DFT results

crystal; space group; functional; reflectivity for light of wavelength 450 nm [%]; reflectivity for light of wavelength 550 nm [%]; reflectivity for light of wavelength 633 nm [%]; reflectivity for light of wavelength 650 nm [%]
Ca2Rh3GaSi4; P-4m2; r2SCAN; 41; 49; 65; 66
Y₂CSb; R3̄m; r2SCAN; 47; 50; 49; 50
MgZr₂Ru₅Si₂; P4/mbm; r2SCAN; 51; 52; 51; 51
KTiS₂; R3̄m; r2SCAN; 24; 19; 17; 16
Ca₃Ir₂C; C2/c; r2SCAN; 38; 42; 43; 43
LaY₂Ag; P4/mmm; r2SCAN; 57; 55; 59; 59
Ga₄Al₂Sn; P1̄; r2SCAN; 89; 88; 88; 88
Hf₄CuAu; P4/mmm; r2SCAN; 51; 50; 49; 50
SrY₂AgAu₂In₃; Amm2; r2SCAN; 53; 52; 62; 63
ZnGa₂AlAs₄; I4̄2m; r2SCAN; 31; 21; 15; 14
Ta₂IrS₆; C2/m; r2SCAN+rVV10; 31; 33; 31; 31
AuGeTe; Pca21; r2SCAN; 55; 55; 59; 59